DFT results

formula & symmetry & theory & energy to give off solid Lu [eV per atom] \\
\hline
half-Heusler LuPdBi & F-43m & r2SCAN & 2.28 \\